DFT-r2SCAN predicts that an isolated Pu impurity in Mo has a solution energy of Pu on the Mo site of 1.29 eV, a ΔH_sol(Pu on Mo site) at saturation of 1.29 eV, a volume change per Pu atom substituting for Mo of 4.5 Å^3 and a Pu–vacancy binding energy for Pu on the Mo site of 0.67 eV.